1. Si3Ge (P-4m2) with Sn on 12.5% of the Ge sites (1.5×10²¹ cm⁻³), ordered alloy, periodic array of neutral dopants, at the undoped r2SCAN lattice, no spin-orbit coupling: r2SCAN meta-GGA (remark: not checked against measurements) free-carrier-to-dopant ratio n_free/N_dop (carriers in host bands) 0.00
2. monoclinic β polymorph of Ga₂O₃ (C2/m) with Ga-site Sc doping (site fraction 4.17%, dopant density 1.6×10²¹/cm³), neutral dopants periodically arranged on Cs sites with 6-fold oxygen coordination, undoped lattice constants from r2SCAN, SOC omitted: r2SCAN meta-GGA (remark: not checked against measurements) free-carrier-to-dopant ratio n_free/N_dop (carriers in host bands) 0.00
3. Si3Ge (P-4m2) with C on 6.25% of the Ge sites (7.5×10²⁰ cm⁻³), ordered alloy, periodic array of neutral dopants, at the undoped r2SCAN lattice, no spin-orbit coupling: r2SCAN meta-GGA (remark: not checked against measurements) free-carrier-to-dopant ratio n_free/N_dop (carriers in host bands) 0.00
4. SnO₂ (space group P42/mnm) with 2.08% of the Sn atoms replaced by Ge (5.7×10²⁰ cm⁻³), periodically repeated neutral dopants, lattice constants fixed at the undoped r2SCAN values, no SOC: r2SCAN meta-GGA (remark: not checked against measurements) free-carrier-to-dopant ratio n_free/N_dop (carriers in host bands) 0.00
5. 0.463 at.% Sn-substituted Si (Fd-3m, impurity density 2.3×10²⁰ cm⁻³), periodically repeated neutral dopants, lattice constants fixed at the undoped r2SCAN values, no SOC: r2SCAN meta-GGA (remark: not checked against measurements) free-carrier-to-dopant ratio n_free/N_dop (carriers in host bands) 0.00
6. 1.85 at.% Si-substituted Ge (Fd-3m, impurity density 8.1×10²⁰ cm⁻³), periodically doped with neutral impurities, r2SCAN cell parameters from before doping, excluding SOC, CB edge read at the L point: r2SCAN meta-GGA (remark: not checked against measurements) free-carrier-to-dopant ratio n_free/N_dop (carriers in host bands) 0.00
7. P63mc 4H-SiC with 6.25% Te occupancy of the C sublattice (3.0×10²¹ cm⁻³), r2SCAN cell dimensions of the dopant-free crystal, periodic neutral dopants, h site 4-fold coordinated by Si, local point group 3m, spin-orbit effects excluded: TASK on r²SCAN geometries (remark: not checked against measurements; another form is close in energy, and other methods may prefer it; one dopant per cell can't show mixed charge states) free-carrier-to-dopant ratio n_free/N_dop (carriers in host bands) 0.00
8. Ga-doped 3C-SiC (F-43m, 7.6×10²⁰ cm⁻³, 1.56% of C sites substituted), periodically repeated neutral dopants, lattice constants fixed at the undoped r2SCAN values, no SOC: LAK on r²SCAN geometries (remark: not checked against measurements; one dopant per cell can't show mixed charge states) free-carrier-to-dopant ratio n_free/N_dop (carriers in host bands) 0.00
9. crystalline InAs (F-43m) containing 6.25 B_In impurities per hundred In sites (1.1×10²¹ cm⁻³), periodic doping, neutral charge state, lattice vectors held at pristine r2SCAN+rVV10 values, SOC off: TASK on r²SCAN geometries (remark: not checked against measurements) free-carrier-to-dopant ratio n_free/N_dop (carriers in host bands) 0.00
10. P6₃mc phase of ZnO with 1.39% of its zinc atoms replaced by magnesium (5.9×10²⁰ cm⁻³), periodically repeated neutral dopants, lattice constants fixed at the undoped r2SCAN values, no SOC: LAK on r²SCAN geometries (remark: not checked against measurements) free-carrier-to-dopant ratio n_free/N_dop (carriers in host bands) 0.00
11. cubic SiC (3C, F-43m) with 3.12% of the carbon atoms replaced by gallium (1.5×10²¹ cm⁻³), periodically repeated neutral dopants, lattice constants fixed at the undoped r2SCAN values, no SOC: HSE06 on r²SCAN geometries (remark: not checked against measurements; one dopant per cell can't show mixed charge states) free-carrier-to-dopant ratio n_free/N_dop (carriers in host bands) 0.00
12. 3C-SiC (F-43m) with In on 3.12% of the C sites (1.5×10²¹ cm⁻³), periodic array of neutral dopants, at the undoped r2SCAN lattice, no spin-orbit coupling: r2SCAN meta-GGA (remark: not checked against measurements; one dopant per cell can't show mixed charge states) free-carrier-to-dopant ratio n_free/N_dop (carriers in host bands) 0.00
13. R3m InGaZnO₄ with 25% of the In atoms replaced by Y (3.1×10²¹ cm⁻³), Ga/Zn layer-ordered crystal, periodic neutral dopants, pristine r2SCAN cell, no SOC: r2SCAN meta-GGA (remark: not checked against measurements) free-carrier-to-dopant ratio n_free/N_dop (carriers in host bands) 0.00
14. SnO₂:Ce (P42/mnm, 6.25% of the Sn sublattice, [Ce] = 1.7×10²¹ cm⁻³), periodically repeated neutral dopants, lattice constants fixed at the undoped r2SCAN values, no SOC: LAK on r²SCAN geometries (remark: not checked against measurements) free-carrier-to-dopant ratio n_free/N_dop (carriers in host bands) 0.00
15. P63mc 4H-SiC with 2.78% Ga occupancy of the C sublattice (1.3×10²¹ cm⁻³), r2SCAN cell dimensions of the dopant-free crystal, periodic neutral dopants, h site 4-fold coordinated by Si, local point group 3m, spin-orbit effects excluded: HSE06 on r²SCAN geometries (remark: not checked against measurements; another form is close in energy, and other methods may prefer it; one dopant per cell can't show mixed charge states) free-carrier-to-dopant ratio n_free/N_dop (carriers in host bands) 0.00
16. R3m InGaZnO₄ with 25% of the Zn atoms replaced by Ca (3.1×10²¹ cm⁻³), Ga/Zn layer-ordered crystal, periodic neutral dopants, pristine r2SCAN cell, no SOC: LAK on r²SCAN geometries (remark: not checked against measurements) free-carrier-to-dopant ratio n_free/N_dop (carriers in host bands) 0.00
17. cubic SiC (3C, F-43m) with 3.12% of the carbon atoms replaced by germanium (1.5×10²¹ cm⁻³), periodically repeated neutral dopants, lattice constants fixed at the undoped r2SCAN values, no SOC: LAK on r²SCAN geometries (remark: not checked against measurements) free-carrier-to-dopant ratio n_free/N_dop (carriers in host bands) 0.00
18. In₂O₃ (Ia-3) at a substitutional Y doping level of 1.9×10²¹/cm³ (6.25% of In positions), periodic neutral impurity centers of point group 2, first coordination shell of 6 O, pristine r2SCAN lattice vectors, non-SOC calculation: LAK on r²SCAN geometries (remark: not checked against measurements; another form is close in energy, and other methods may prefer it) free-carrier-to-dopant ratio n_free/N_dop (carriers in host bands) 0.00
19. SiGe (F-43m) with N on 6.25% of the Ge sites (1.5×10²¹ cm⁻³), ordered alloy, periodic array of neutral dopants, at the undoped r2SCAN lattice, site symmetry 3m, no spin-orbit coupling: TASK on r²SCAN geometries (remark: not checked against measurements; another form is close in energy, and other methods may prefer it; one dopant per cell can't show mixed charge states) free-carrier-to-dopant ratio n_free/N_dop (carriers in host bands) 0.00
20. ZnO (space group P63mc) doped with 1.2×10²¹ cm⁻³ Be (2.78% of the Zn sublattice), periodically repeated neutral dopants, lattice constants fixed at the undoped r2SCAN values, no SOC: LAK on r²SCAN geometries (remark: not checked against measurements) free-carrier-to-dopant ratio n_free/N_dop (carriers in host bands) 0.00
21. 4H-SiC (P63mc) with Al on 1.56% of the C sites (7.6×10²⁰ cm⁻³), periodic array of neutral dopants, site beside 4 Si (hexagonal), at the undoped r2SCAN lattice, site symmetry 3m, no spin-orbit coupling: TASK on r²SCAN geometries (remark: not checked against measurements; another form is close in energy, and other methods may prefer it; one dopant per cell can't show mixed charge states) free-carrier-to-dopant ratio n_free/N_dop (carriers in host bands) 0.00
22. R3m InGaZnO₄ with 11.1% of the In atoms replaced by Al (1.4×10²¹ cm⁻³), Ga/Zn layer-ordered crystal, periodic neutral dopants, pristine r2SCAN cell, no SOC: LAK on r²SCAN geometries (remark: not checked against measurements) free-carrier-to-dopant ratio n_free/N_dop (carriers in host bands) 0.00
23. bismuth-doped GaAs (F-43m) with a dopant concentration of 3.4×10²⁰ atoms/cm³ (1.56% of the arsenic replaced), periodically repeated neutral dopants, lattice constants fixed at the undoped r2SCAN values, no SOC: LAK on r²SCAN geometries (remark: not checked against measurements) free-carrier-to-dopant ratio n_free/N_dop (carriers in host bands) 0.00
24. 1.56 at.% N-substituted Ge (Fd-3m, impurity density 6.8×10²⁰ cm⁻³), periodically doped with neutral impurities, r2SCAN cell parameters from before doping, excluding SOC, CB edge read at the L point: HSE06 on r²SCAN geometries (remark: not checked against measurements; one dopant per cell can't show mixed charge states) free-carrier-to-dopant ratio n_free/N_dop (carriers in host bands) 0.00
25. SiGe (F-43m) with Sn on 1.56% of the Si sites (3.7×10²⁰ cm⁻³), ordered alloy, periodic array of neutral dopants, at the undoped r2SCAN lattice, no spin-orbit coupling: LAK on r²SCAN geometries (remark: not checked against measurements) free-carrier-to-dopant ratio n_free/N_dop (carriers in host bands) 0.00
26. SiGe (F-43m) with N on 3.7% of the Ge sites (8.7×10²⁰ cm⁻³), ordered alloy, periodic array of neutral dopants, at the undoped r2SCAN lattice, site symmetry 3m, no spin-orbit coupling: HSE06 on r²SCAN geometries (remark: not checked against measurements; another form is close in energy, and other methods may prefer it; one dopant per cell can't show mixed charge states) free-carrier-to-dopant ratio n_free/N_dop (carriers in host bands) 0.00
27. Si (Fd-3m) substitutionally doped with 1.5×10²¹ cm⁻³ Ge (3.12 at.%), periodically repeated neutral dopants, lattice constants fixed at the undoped r2SCAN values, no SOC: LAK on r²SCAN geometries (remark: not checked against measurements) free-carrier-to-dopant ratio n_free/N_dop (carriers in host bands) 0.00
28. 4H-SiC (P63mc) with Te on 0.781% of the Si sites (3.8×10²⁰ cm⁻³), periodic array of neutral dopants, site beside 4 C (hexagonal), at the undoped r2SCAN lattice, site symmetry 3m, no spin-orbit coupling: LAK on r²SCAN geometries (remark: not checked against measurements; another form is close in energy, and other methods may prefer it; one dopant per cell can't show mixed charge states) free-carrier-to-dopant ratio n_free/N_dop (carriers in host bands) 0.00
29. crystalline InAs (F-43m) containing 6.25 Y_In impurities per hundred In sites (1.1×10²¹ cm⁻³), periodic doping, neutral charge state, lattice vectors held at pristine r2SCAN+rVV10 values, SOC off: r2SCAN meta-GGA (remark: not checked against measurements) free-carrier-to-dopant ratio n_free/N_dop (carriers in host bands) 0.00
30. P63mc 4H-SiC with 6.25% Al occupancy of the C sublattice (3.0×10²¹ cm⁻³), r2SCAN cell dimensions of the dopant-free crystal, periodic neutral dopants, h site 4-fold coordinated by Si, local point group 3m, spin-orbit effects excluded: TASK on r²SCAN geometries (remark: not checked against measurements; another form is close in energy, and other methods may prefer it; one dopant per cell can't show mixed charge states) free-carrier-to-dopant ratio n_free/N_dop (carriers in host bands) 0.00
31. P63mc 4H-SiC with 6.25% Ga occupancy of the C sublattice (3.0×10²¹ cm⁻³), r2SCAN cell dimensions of the dopant-free crystal, periodic neutral dopants, h site 4-fold coordinated by Si, local point group 3m, spin-orbit effects excluded: TASK on r²SCAN geometries (remark: not checked against measurements; another form is close in energy, and other methods may prefer it; one dopant per cell can't show mixed charge states) free-carrier-to-dopant ratio n_free/N_dop (carriers in host bands) 0.00
32. SnO₂:Pb (P42/mnm, 4.17% of the Sn sublattice, [Pb] = 1.1×10²¹ cm⁻³), periodically repeated neutral dopants, lattice constants fixed at the undoped r2SCAN values, no SOC: HSE06 on r²SCAN geometries (remark: not checked against measurements) free-carrier-to-dopant ratio n_free/N_dop (carriers in host bands) 0.00, calculated forbidden energy gap of the dopant-free host 2.828 eV, calculated eigenvalue gap between occupied and empty bands of the doped system on the k-mesh used 2.717 eV